When an O atom (neighbours Ga at 1.81 Å (which has 4 O), Zn at 1.92 Å (4 O), In at 2.23 Å (5 O); 3.45 Å from the defect) at an O vacancy (charge 0; the missing O was bonded to 2 In and 2 Zn; nearest metals In at 1.7 Å, In at 2.2 Å, Zn at 2.2 Å, Zn at 2.6 Å and In at 3.4 Å) in amorphous In-Ga-Zn-O (In:Ga:Zn = 4:2:3) (broadening width 1 eV, energies corrected to reproduce the experimental peak in ZnO) is calculated with LAK with a full core hole on r2SCAN geometries (remark: not checked against measurements; a learned potential made the glass), the peak cross-section of the O K-edge absorption (1st of 3 peaks) is 1.23 Mb, the peak cross-section of the O K-edge absorption (2nd of 3 peaks) is 0.40 Mb and the peak cross-section of the O K-edge absorption (3rd of 3 peaks) is 0.41 Mb.
We ran transition-state theory on rev-vdW-DF2//r2SCAN+rVV10 on the reaction C4H10O3P* + H* → BuPO3H2 at a full inhibitor layer of butylphosphonic acid (bound by BuPO3H2 + OH* → PC4H10O3* + H2O; 3.4 per nm²) on OH-terminated amorphous SiO2 (4.1 OH nm⁻²) (slab cell with a surface area of 1.45 nm²) (remark: r2SCAN+rVV10 missed its lab check on layers' densities and losses; one patch of a glass that a learned potential made; the slab has a lower form) and found that its Arrhenius activation energy of the forward reaction (250 °C) is 2.07 eV and its log10 of the rate constant of the forward reaction in s⁻¹ (250 °C) is -6.2.
We ran DD-PBE0 on HSE06 geometries on C on Si's site next to Sb on Si's site in diamond cubic Si (Fd-3m) (charge 0, spin 1/2, about C3v symmetry, nucleus: C with 3 Si at 1.94 Å and 1 Sb at 2.58 Å, part of the defect and with the most spin) and found that its isotropic ¹³C hyperfine coupling a is 146 MHz, its axial ¹³C hyperfine coupling b (A∥ = a + 2b) is 22.2 MHz and its net spin on the atom (in its Voronoi cell) is 0.263 electrons.
When an In atom (bonded to 6 O at 2.12 to 2.43 Å) in amorphous InGaZnO4 (defect-free, quenched sample 6) is calculated with r2SCAN meta-GGA (remark: such values missed their lab check, which had only other elements; a learned potential made the glass; the sign means little, as η is near 1), the quadrupole coupling C_Q of ¹¹⁵In is -153 MHz and the field-gradient asymmetry η is 0.98.
We ran harmonic transition-state theory on RPBE//rev-vdW-DF2 on Al–acac bond cleavage (Al(acac)* → Al* + acac*) on the Ir(111) facet (acac: acetylacetonate) (remark: DFT didn't follow the whole path) and found that its log10 of the forward rate constant in s⁻¹ (200 °C) is -19.5, its log10 of the forward rate constant in s⁻¹ (300 °C) is -14.2, its log10 of the forward rate constant in s⁻¹ (400 °C) is -10.4 and its log10 of the backward rate constant in s⁻¹ (300 °C, per site at unit coverages) is 8.6.
When a nitrogen interstitial (N_i) in beta-Ga2O3 (C2/m) (charge +2, spin 1/2, about C1 symmetry, nucleus: O with 1 N at 1.35 Å and 2 Ga at 2.00 to 2.21 Å, 1.35 Å from the atom with the most spin) is calculated with HSE06 hybrid DFT, the net p spin on the atom (in its PAW sphere) is 0.104 electrons.
We ran r2SCAN+rVV10 on the reaction Hf(OiPr)4 → Hf(OiPr)3* + OiPr* (Hf(OiPr)4 = tetraisopropoxohafnium) on bare Cu(111) (1.48 nm² cell) and found that its Hf-O distance at the transition state (a bond that the reaction breaks) is 2.96 Å and its lower bound on the transition state's imaginary frequency is 36 cm-1.
When a free-standing 0.43 nm thick (10-10) film of Co (P63/mmc) (atomic layers: 4, termination: Co (both surfaces), as-cut outer layer spacing: 0.71 Å) is calculated with r2SCAN on rescaled PBEsol geometries (remark: this method missed its lab check on elements' work functions), the work function is 4.70 eV.
When an O atom (bonded to C, and to Hf of the surface) of intact adsorbed acetic acid on bare monoclinic HfO2(-111) (coverage 0.76 per nm²) is calculated with HSE06 ΔSCF on r2SCAN+rVV10 geometries (remark: not checked against measurements; at best metastable, as a reacted form is lower), the core-level O 1s binding-energy shift (relative to O bonded to C in gaseous AcOH) is -1.98 eV.
We ran ωB97M-V/C-PCM//B3LYP-D4 with no outer waters on the aqueous equilibrium [Ru(H2O)6]³⁺ + CH3S⁻ ⇌ [Ru(CH3S)(H2O)5]²⁺ + H2O (ligand, in any protonation state: methanethiolate) (remark: the same calculation in ωB97M-V/SMD missed its lab check) and found that its log10 of the binding constant at 25 °C is 39.9.
When an unsupported (110) nanosheet comprising 6 cationic layers of t-Hf0.5Zr0.5O2 (P42/nmc) (clean slab, Hf and Zr on alternating planes, indexed to a 3.6 × 3.6 × 5.2 Å bulk cell) is calculated with PBEsol on r2SCAN+rVV10 geometries (remark: not checked against measurements; it may have no barrier to the lower form; only metastable), the surface energy (mean of both faces) is 1.9 J/m², the energy relative to the bulk monoclinic (P21/c) phase is 614.8 meV per cation and the magnitude of the difference between its faces' vacuum levels is 0.01 eV.
We ran HSE06 at r2SCAN's lattice on carbon substituting for silicon neighboring a hydrogen interstitial (C_Si–H_i) in beta-Si3N4 (charge -3, C1 symmetry, local vibrational mode: the 3rd highest of 3 found about its light atoms, a bend or wag of H across its bond to C) (remark: further local modes may be missing) and found that its harmonic wavenumber is 1276 cm-1.
We ran optB88-vdW//rev-vdW-DF2 on CH3CH(CH3)OH* → CH3CH(CH3)O* + H* on Ru(0001) (remark: the same calculation in rev-vdW-DF2 missed its lab check) and found that its activation barrier from the adsorbed reactant is 0.75 eV and its energy of the transition state relative to the gas-phase reactant is -0.22 eV.
When the reaction Co* + 2 Cl* + THF(g) → Co vacancy + CoCl2(THF)(g) at a top Co atom (originally bonded to 5 Cl) on CoCl2(10-14) (1.49 nm² cell) is calculated with r2SCAN+rVV10 (remark: not checked against measurements), the overall reaction energy per atom removed is 1.80 eV.
When the 96 O atoms in amorphous In-Ga-Zn-O (In:Ga:Zn = 3:1:2) (pristine, quenched model 5) is calculated with r2SCAN meta-GGA (remark: not checked against measurements; a learned potential made the glass), the mean initial-state O 1s binding-energy shift (of the 13 bonded to 3 In and 1 Zn, relative to the mean of all) is -0.03 eV, the mean initial-state O 1s binding-energy shift (of the 3 bonded to 4 In, relative to the mean of all) is 0.41 eV, the mean initial-state O 1s binding-energy shift (of the 13 bonded to 1 In, 1 Ga and 1 Zn, relative to the mean of all) is -0.16 eV, the mean initial-state O 1s binding-energy shift (of the 6 bonded to 1 In, 1 Ga and 2 Zn, relative to the mean of all) is 0.07 eV, the mean initial-state O 1s binding-energy shift (of the 4 bonded to 1 In and 2 Zn, relative to the mean of all) is -0.23 eV and the mean initial-state O 1s binding-energy shift (of the 3 bonded to 1 In and 3 Zn, relative to the mean of all) is -0.03 eV.
We ran r2SCAN+rVV10 on a surface Mo atom (bonded to 10 Mo, and to Al of the adsorbate; level with the adsorbate-free surface's top heavy atom; one of 3 alike) beside the adsorbed product of the step AlMe* → Al* + Me* (earlier: AlMe3 monomer dissociates at its bond to Me, then the fragment gives Me to the face) on bare Mo(110) (coverage 0.89 per nm²) (remark: the product may have lower forms) and found that its shortest bond length Mo-Mo is 2.61 Å, its longest bond length Mo-Mo is 3.28 Å and its bond length Mo-Al (to the adsorbate) is 2.56 Å.
We ran r2SCAN with HSE06 band edges on bismuth substituting for silicon (Bi_Si) in zinc blende SiC (remark: a further charge may be stable; this method missed its lab check) and found that its highest stable charge is 1 e and its lowest stable charge is 0.00 e.
When F on O's site next to F on O's site in MgO (Fm-3m) (in its lowest form at each charge) is calculated with HSE06 hybrid DFT (remark: not checked against measurements), the relaxation volume (charge 0) is 16.1 Å³, the slope of the formation energy with tensile biaxial strain in the (001) plane (charge 0, minimum over orientations) is -271 meV/%, the slope of the formation energy with tensile biaxial strain in the (001) plane (charge 0, maximum over orientations) is -207 meV/%, the slope of the formation energy with tensile strain under uniaxial stress along [110] (charge 0, minimum over orientations) is -165 meV/% and the slope of the formation energy with tensile strain under uniaxial stress along [110] (charge 0, maximum over orientations) is -93 meV/%.
When boron substituting for gallium neighboring a hydrogen interstitial (B_Ga–H_i) in GaAs (charge +1, atom: Ga with 1 H at 1.92 Å and 3 As at 2.39 to 2.40 Å, 1.9 Å from the defect) is calculated with r2SCAN ΔSCF (remark: such values missed their lab check, which had only other elements; one k-point can split like atoms by about 0.3 eV), the core-level Ga 2p binding-energy shift (relative to the perfect crystal) is 0.75 eV, the initial-state part of the Ga 2p shift (relative to the perfect crystal) is 0.77 eV and the final-state (screening) part of the Ga 2p shift (relative to the perfect crystal) is -0.02 eV.
We ran r2SCAN+rVV10 on a polar o-phase (Pca21) ZrO2 (011) film with 8 layers of metal ions and vacuum on both sides ([001] polar axis, 1×2 in-plane cell, 1 OH⁻ per 76 Å² cell bound to the positive side, each balanced by one H⁺ bound to the negative side) (remark: not checked against measurements; includes the effect of the field from its faces' net charge; rough, as the bare film leaves this phase) and found that its energy change from the bare film (per pair of charges put on the faces, taking up H2O, negative if favorable) is 0.205 eV.
We ran HSE06 hybrid DFT on H at an interstitial site in amorphous In-Zn oxide (In:Zn = 1:3 at. ratio) (153-atom supercell, sample 6, EF at the CBM, referenced to ½H2) (remark: a learned potential made the glass; the activation energy is too high, to judge by measurements) and found that its lowest formation energy plus long-range migration barrier (charge +1) is 0.07 eV.
When monoclinic (P21/c) Hf0.5Zr0.5O2 with Sc on 12.5% of the cation sites and Ta on 12.5% of the cation sites (stress-free, one quasi-random Hf12Zr12Sc4Ta4O64 cell) is calculated with DFT-LDA (remark: not checked against measurements), the energy relative to the polar Pca21 phase is -46.8 meV per formula unit.
When wurtzite Al0.67Sc0.33N with Gd on 12.5% of the cation sites (stress-free, one quasi-random Al26Sc16Gd6N48 cell, uniform polarization reversal through the layered hexagonal structure) is calculated with r2SCAN+rVV10 (remark: 4f levels left out), the volume per cation site (at the transition state) is 23.85 Å³, the c/a ratio (at the transition state) is 1.267 and the calculated band gap (at the transition state) is 1.4 eV.
When silver at the coherent interface between copper (111) and bilayer hexagonal BN (substitutional at the most loosely packed Cu site, 0.66 nm² per solute, 1:1 supercell matching, rotation 0°, in-plane strain in BN of 0.7% and 0.7%) is calculated with r2SCAN+rVV10 (remark: not checked against measurements; an idealized interface, with no sites tried inside the BN), the segregation energy from a substitutional site in bulk Cu (negative if bound) is -0.52 eV.
When an O atom (neighbours In at 2.11 Å (which has 6 O), In at 2.16 Å (6 O), In at 2.27 Å (6 O), In at 2.39 Å (6 O)) in amorphous In-Ga-Zn-O (In:Ga:Zn = 2:2:1) (no defects, quench #3, broadening = 1 eV, energy calibrated to expt. ZnO peak) is calculated with LAK with a full core hole on r2SCAN geometries (remark: such values missed their lab check; a learned potential made the glass), the onset of the O K-edge absorption (where the cross-section reaches 0.25 Mb) is 531.32 eV, the centroid of the O K-edge absorption (over 528 to 548 eV) is 538.32 eV, the peak energy of the O K-edge absorption (1st of 3 peaks) is 532.7 eV, the peak energy of the O K-edge absorption (2nd of 3 peaks) is 538.3 eV and the peak energy of the O K-edge absorption (3rd of 3 peaks) is 543.9 eV.
We ran r2SCAN+rVV10 on the reaction B-O + HCl → B-Cl + H-O of one molecule with one B-O bond in amorphous Si28B6P4O75 (BPSG, 3 B : 2 P : 14 Si) (at one 1.38 Å bond picked as typical, with the attacked B bonded to 3 O, and the leaving O to 1 B and 1 P at an angle of 142° to the bond, before the molecule comes) (remark: the glass is a bond-switching model) and found that its Bader charge of the attacked B is 2.43 e and its Bader charge of the leaving O is -1.59 e.
We ran RPBE//rev-vdW-DF2 on scission of surface-bound CCHCHCCHC into surface-bound CHCCHCHC and a carbon adatom on Rh(111) (remark: not checked against measurements) and found that its reaction energy (each species adsorbed separately) is 0.08 eV.
We ran LDA on rescaled PBEsol geometries on the TiN(221) surface (Fm-3m) (miscut from nitrogen-terminated (111), not reconstructed, second most favorable edge in PBEsol at the middle of the chemical potential range, most undercoordinated atom N with 2 neighbors, 0.33 N atoms per period above the bulk-plus-terrace count) (remark: not checked against measurements) and found that its work function is 7.5 eV. In the lab, TiN (Fm-3m) shows a work function of 3.74 eV (approximate value).
When gaseous MoCl5(SMe)⁻ (doublet, anion of: pentachloro(methanethiolato)molybdenum) is calculated with ωB97X-D3(BJ), the largest Cl-Mo-S angle is 170 degrees.
We ran RPBE on Pd2Al3 (P-3m1) (D513 structure, in tension along [0001], other stresses relaxed) and found that its true tensile stress (at 1% tensile strain) is 1.92 GPa, its true tensile stress (at 2.5% tensile strain) is 4.51 GPa, its true tensile stress (at 5% tensile strain) is 7.70 GPa, its true tensile stress (at 7.5% tensile strain) is 9.91 GPa, its true tensile stress (at 10% tensile strain) is 11.4 GPa and its true tensile stress (at 12.5% tensile strain) is 12.6 GPa.
When an F atom (bonded to S; F-S 1.66 Å; one of 2 alike) of gaseous sulfur tetrafluoride (SF4) (molecule in isolation) is calculated with RPBE ΔSCF on r2SCAN+rVV10 geometries, the core-level F 1s binding energy (from the vacuum level, calibrated to one measured line) is 692.62 eV and the core-level F 1s binding-energy shift (relative to F bonded to H in gaseous HF) is -1.69 eV.
When a Zn atom (neighbours O at 1.82, 1.84 and 1.99 Å; nearest metal Ga at 2.78 Å; 2.66 Å from the defect) at an O vacancy (charge +2; the missing O was bonded to 1 Ga and 2 Zn; nearest metals Zn at 2.4 Å, Ga at 2.5 Å, Zn at 2.7 Å, Zn at 3.0 Å and Zn at 3.4 Å) in amorphous In-Ga-Zn oxide (In:Ga:Zn = 5:1:3) is calculated with r2SCAN ΔSCF (remark: not checked against measurements; a learned potential made the glass; includes a lasting rearrangement of the glass; without the cell's charged background, about 0.2 eV higher per unit of positive charge), the core-level Zn 2p binding-energy shift (relative to its element's mean in the defect-free film) is 0.80 eV.